Calculated properties

tetragonal Al4In3Ga [No. 123]; PET-OMat-S (machine-learned potential) (remark: doubtful: it relaxed to a cell whose proportions differ from the given one's by over 8%); heat of formation: 0.15 eV per atom